With r2SCAN meta-GGA, we obtain for Al on the Si site neighboring P on the Si site in zircon (ZrSiO4) a pair binding energy (isolated defects minus complex) for (Al(Si)-P(Si))[1+] formed from Al(Si)[0] + P(Si)[1+] of 0.03 eV, a pair binding energy (isolated defects minus complex) for (Al(Si)-P(Si))[0] formed from Al(Si)[1−] + P(Si)[1+] of 0.26 eV and a pair binding energy (isolated defects minus complex) for (Al(Si)-P(Si))[2−] formed from Al(Si)[1−] + P(Si)[1−] of -0.16 eV.

With HSE06 hybrid DFT, we obtain for the (0001) face of BiNiTeO6 (P-31c, #163) (terminated by a half-occupied layer of Bi over 3 O, from the bulk band edges) an ionization potential (IP) of 5.73 eV.

Calculations on the (110) face of barium gallium oxide Ba3GaO5 (I4/mcm, #140) (terminated by 2 O over Ba2Ga2O4) with r2SCAN meta-GGA yield a workfunction of 5.60 eV.

Calculations on the nickel telluride NiTe2 (Pa-3, #205) with r2SCAN meta-GGA yield a DOS(E_F) (with SOC) of 0.17 per eV per atom.

With r2SCAN meta-GGA, we obtain for the (10-10) surface of CaAgP (P-62m) (ending in half a plane of CaAgP over Ag) an outward shift δz of outer Ca atoms with respect to mid-slab of -0.07 Å, an outward shift δz of outer Ag atoms with respect to mid-slab of -0.37 Å and an outward shift δz of outer P atoms with respect to mid-slab of 0.01 Å.

Calculations on the (331) face of antifluorite Li2Se (terminated by Li over Se, from the bulk band edges) with HSE06 hybrid DFT yield an EA of 1.78 eV.

Calculations on the (101) surface of SrLa2Ta2N6 (I4/mmm) (ending in TaN over N, from the bulk band edges) with r2SCAN meta-GGA yield an ionization potential (IP) of 3.52 eV.

Calculations on the Mg self-interstitial in Mg5SeS4 (I4/mmm, #139) with HSE06 hybrid DFT (remark: further charges may be stable) yield a transition level ε(1+/2+) measured from the VBM of 2.95 eV and a transition level ε(1+/2+) measured down from the CBM of 0.56 eV.